When the gas-phase reaction IrHBr2 → IrBr + HBr is calculated with ωB97M(2)//PBE0-D3(BJ) (remark: not checked against measurements; the saddle lies below the separated products), the enthalpy of activation at 298 K (one step) is 151.0 kJ/mol.